Calculated properties

r2SCAN+rVV10 predicts that TcMo4As4 (I4/m) has a shear modulus of 83 GPa and a Young's modulus of 214 GPa.
DFT-r2SCAN gives La3BaGeN2 (Cmcm) a shear modulus of 27 GPa and a Young's modulus of 69 GPa.
r2SCAN+rVV10 predicts that Bi31GdO16Se32 (P4mm) has a shear modulus of 24 GPa and a Young's modulus of 65 GPa.
r2SCAN+U predicts that Mo8TiAl7O24 (Pm) has a shear modulus of 59 GPa and a Young's modulus of 152 GPa.
r2SCAN+rVV10 predicts that HfGeSe4 (P21/c) has a shear modulus of 22 GPa and a Young's modulus of 54 GPa.
r2SCAN+D4 gives CuScHf3Ge4Se12 (P21) a shear modulus of 17 GPa and a Young's modulus of 43 GPa.
DFT-r2SCAN predicts that WSi (P4/mmm) has a shear modulus of 176 GPa and a Young's modulus of 429 GPa.
DFT-r2SCAN predicts that ordered NiGe0.5Si0.5 (Pmmn) has a shear modulus of 50 GPa and a Young's modulus of 137 GPa.
r2SCAN+rVV10 gives Hf2PdTe2 (I4/mmm) a shear modulus of 27 GPa and a Young's modulus of 69 GPa.
DFT-r2SCAN gives LaGdUO6 (Imm2) a shear modulus of 42 GPa and a Young's modulus of 116 GPa.
r2SCAN+rVV10 gives Mg2CuLiCs2Te4 (C222) a shear modulus of 15 GPa and a Young's modulus of 37 GPa.
DFT-r2SCAN predicts that WIn2Ba3O9 (P-3m1) has a shear modulus of 76 GPa and a Young's modulus of 194 GPa.
DFT-r2SCAN predicts that Al4RhRu3Sc2 (P4mm) has a shear modulus of 88 GPa and a Young's modulus of 224 GPa.
DFT-r2SCAN predicts that Pt24Sc8B (Pm-3m) has a shear modulus of 87 GPa and a Young's modulus of 230 GPa.
DFT-r2SCAN predicts that AlCrO3 (R32) has a shear modulus of 147 GPa and a Young's modulus of 369 GPa.
DFT-r2SCAN gives Al7Ga8ScMnMg7O32 (P1) a shear modulus of 110 GPa and a Young's modulus of 279 GPa.
DFT-r2SCAN gives GaNbHf3Ge7 (Imm2) a shear modulus of 80 GPa and a Young's modulus of 198 GPa.
DFT-r2SCAN gives Sn4Rh (I41/acd) a shear modulus of 36 GPa and a Young's modulus of 93 GPa.
r2SCAN+rVV10 predicts that ZrHfScLiS6 (C2) has a shear modulus of 27 GPa and a Young's modulus of 67 GPa.
DFT (LDA) predicts that Rh2Pd2Be3 (I4mm) has a shear modulus of 105 GPa and a Young's modulus of 273 GPa.
DFT-r2SCAN gives half-Heusler IrTiAs (F-43m) a shear modulus of 70 GPa and a Young's modulus of 186 GPa.
DFT-r2SCAN gives Zr3O3N2 (Cm) a shear modulus of 75 GPa and a Young's modulus of 198 GPa.
DFT-r2SCAN predicts that Ga12Mg17 (I-43m) has a shear modulus of 20 GPa and a Young's modulus of 53 GPa.
DFT-r2SCAN predicts that ordered LiTa0.25Nb0.75O3 (R3) has a shear modulus of 72 GPa and a Young's modulus of 181 GPa.